La₂Cu₂Ga (P4/mbm, no. 127), (101) surface plane, slab thickness = 3.5 Å / HSE06 / computed energy gap: 0.00 eV
Ba2PtAuAl4, (010) film, about 8 Å thick (on the ordered crystal's own axes) / HSE06 / computed energy gap: 0.00 eV
ordered MgIn₀.₇₅Ga₀.₂₅ (P4/mmm, no. 123), (110) surface plane, slab thickness = 9.1 Å / HSE12 / computed energy gap: 0.00 eV
B₄P₃Sb (I4̄2m, no. 121) / evGW0@PBEsol / computed energy gap: 1.59 eV
Nb₄AgSnC₂ (P6̄m2, no. 187), (112̄0) surface plane, slab thickness = 6.3 Å / HSE06 / computed energy gap: 0.00 eV
SrAg₂GeS₄ (I222, no. 23), (001) surface plane, slab thickness = 7.6 Å / HSE06 / computed energy gap: 2.63 eV [measured: bulk SrAg2GeS4 (tetragonal): band gap 1.73 eV]
Rb₂KCu₃AsP (R3m, no. 160) / r2SCAN / computed energy gap: 1.60 eV
ZrNiGe (P6₃mc, no. 186), (101̄0) surface plane, slab thickness = 14.1 Å / HSEsol / computed energy gap: 0.00 eV
Ta₃Mo₄Cr (P4/mmm, no. 123), (110) surface plane, slab thickness = 6.7 Å / r2SCAN / computed energy gap: 0.00 eV
Y₃Ru₂Au (P4/mmm, no. 123), (110) surface plane, slab thickness = 9.6 Å / HISS / computed energy gap: 0.00 eV
KAgF₂ (Pmma, no. 51) / PBEsol / computed energy gap: 0.90 eV
PdZrAs2 (P4/nmm), (101) surface, 14.2 Å film / MS-PBEl / computed energy gap: 0.00 eV
MgAgCl₃ (P3̄1m, no. 162), (101̄0) surface plane, slab thickness = 11.4 Å / HSE06 / computed energy gap: 4.51 eV
Ni₄Zn, thin film exposing the (110) face, film thickness ~12 Å, {210}-oriented with respect to the parent cubic axes / PBEsol / computed energy gap: 0.00 eV
MgAl₂GeO₆ (C2/c, no. 15), (001) surface plane, slab thickness = 10.0 Å / HISS / computed energy gap: 5.42 eV
Nb4SnAuC2 (C2/m) / optPBE-vdW / computed energy gap: 0.00 eV